Compound & Symmetry & System & Theory & Electronic DOS in a window of about ±0.2 eV centered on the Fermi energy [states/eV per atom] \\
\hline
orthorhombic MoN$_{2}$Nb & Imm2 & -1.5% (001) biaxial strain & DFT (PBE) & 0.371 \\